Calculated properties

Calculations on the etch step HBr(g) → Br (on 1 In) + H (on 1 As) (HBr splitting its H-Br bond, starting over In and As) on bare InAs(110) (1.57 nm² cell) with HSE06-D3(BJ)//r2SCAN+rVV10 (remark: not checked against measurements) yield an adsorption energy of the unreacted molecule (negative = exothermic) of -0.45 eV and a reaction energy relative to the separated reactants of -1.51 eV.